Calculated properties

O interstitial defect in a low-density amorphous InGaZnO4 network (4.75 g cm⁻³), charge 0, as a peroxide ion, with O bonded to Ga at 1.86 Å, and O bonded to Zn at 1.97 Å, In at 2.14 Å by DFT-r2SCAN (remark: a learned potential made the glass) => O–O bond distance 1.481 Å, highest harmonic LVM wavenumber of the defect in a rigid host 872 cm^-1, ⟨q_Bader⟩ of those O atoms -0.71 e